DFT results

Within r2SCAN+rVV10, the etch step (*Ge)2Ge(OH)2 + H2O(g) + NH3(g) → (*Ge)Ge(OH)3 + *GeH + NH3(g) (H2O breaking the Ge-Ge back bond, with NH3 as the proton's relay; once the site has reacted with 1 H2O) on Ge(100)-2×1 with the dangling bond of every dimer atom saturated by one H (computational cell spanning 1.28 nm² in the surface plane) (remark: the saddle covers only a later part of the step) is found to have a Ge-O distance at the transition state (a bond that the reaction forms) of 1.78 Å, a N-H distance at the transition state (a bond that the reaction forms) of 1.01 Å, a Ge-H distance at the transition state (a bond that the reaction forms) of 1.72 Å, a O-H distance at the transition state (a bond that the reaction breaks) of 2.65 Å, a N-H distance at the transition state (a bond that the reaction breaks) of 1.54 Å and a Ge-Ge distance at the transition state (a bond that the reaction breaks) of 3.87 Å.